Computed values

| Crystal | Symmetry | Case | Method | Remark | Result |
|---|---|---|---|---|---|
| CaHfCu₄Al₂ | P6̄m2, hexagonal | - | vdW-DF3-opt1 | - | average DOS within approximately ±0.4 eV of the Fermi level 0.448 states/eV per atom |
| Zr₆CoIn₂ | P6̄2m, hexagonal | magnesium on the indium site, x_Mg = 25% | BEEF-vdW | - | average DOS within approximately ±0.4 eV of the Fermi level 1.185 states/eV per atom |
| Ge₂Si₃C₃ | Pm, monoclinic | boron on the carbon site (site 1 of 3), 1 out of 12 | DFT (LDA) | - | average DOS within approximately ±0.4 eV of the Fermi level 0.109 states/eV per atom |
| FePdNi6 | P-6m2 | Pt substituting for Ni (site 1 of 2), 1 in 18 | DFT-HSE06 | - | average DOS within approximately ±0.4 eV of the Fermi level 0.273 states/eV per atom; spin polarisation in the vicinity of the Fermi level -28.31 %; total spin magnetic moment of the cell 26.63 Bohr magnetons; maximum local spin moment 3.496 Bohr magnetons |
| Ba₃Cu₄P₄ | P3̄m1, trigonal | zirconium on the barium site (site 2 of 2), 1 out of 9 | DFT-PBEsol | doubtful: this method may have relaxed the cell to another structure than the given one | average DOS within approximately ±0.4 eV of the Fermi level 0.408 states/eV per atom |
| Zr4IrGa | P4/mcc | neutral Zr vacancy, 24-atom cell | DFT-HSE06 | - | average DOS within approximately ±0.4 eV of the Fermi level 0.861 states/eV per atom |
| rock-salt uranium arsenide | - | yttrium on the uranium site, 1 out of 16 | DFT-PBEsol | - | average DOS within approximately ±0.4 eV of the Fermi level 2.722 states/eV per atom; spin polarisation in the vicinity of the Fermi level 71.72 %; total spin magnetic moment of the cell 33.77 Bohr magnetons; maximum local spin moment 1.893 Bohr magnetons |
| Pd2AuSi4 | R-3m | - | AM05 | - | average DOS within approximately ±0.4 eV of the Fermi level 0.309 states/eV per atom |
| Th₂Al₂C₃ | Pnnm, orthorhombic | - | r2SCAN+SOC | - | average DOS within approximately ±0.4 eV of the Fermi level 0.140 states/eV per atom |
| La₂PdGe₂ | C2/m, monoclinic | platinum on the palladium site, 1 out of 6 | DFT-PBEsol | - | average DOS within approximately ±0.4 eV of the Fermi level 0.655 states/eV per atom |
| LaZn₂GaGe | P4/nmm, tetragonal | neutral gallium vacancy, 40-site supercell | optB86b-vdW | - | average DOS within approximately ±0.4 eV of the Fermi level 0.294 states/eV per atom |
| ordered V₃Te₀.₅Se₀.₅ | Pm3̄, cubic | - | SCAN | - | average DOS within approximately ±0.4 eV of the Fermi level 0.608 states/eV per atom |
| Ca2PdAu | P4/mmm | - | DFT-PBEsol | - | average DOS within approximately ±0.4 eV of the Fermi level 0.455 states/eV per atom |
| ordered NbTe₀.₂₅S₁.₇₅ | P3m1, trigonal | - | vdW-DF3-opt2 | - | average DOS within approximately ±0.4 eV of the Fermi level 0.549 states/eV per atom |
| Li₂MgIrO₄ | P2/m, monoclinic | neutral magnesium vacancy, 32-site supercell | DFT-r2SCAN | - | average DOS within approximately ±0.4 eV of the Fermi level 0.218 states/eV per atom; spin polarisation in the vicinity of the Fermi level -77.54 %; total spin magnetic moment of the cell 5.998 Bohr magnetons; maximum local spin moment 0.857 Bohr magnetons |
| Sc₆Ge₂PS₃ | P1̄, triclinic | - | r2SCAN+rVV10 | - | average DOS within approximately ±0.4 eV of the Fermi level 0.230 states/eV per atom |